tetragonal VPd<sub>5</sub>Au<sub>2</sub> (#139)
functional: LDA
density of states N(E) averaged over approximately E<sub>F</sub> ± 0.4 eV: 0.899 states/eV per atom

tetragonal Rb<sub>2</sub>WClI<sub>4</sub>Br (#107)
functional: optB88-vdW
density of states N(E) averaged over approximately E<sub>F</sub> ± 0.4 eV: 0.814 states/eV per atom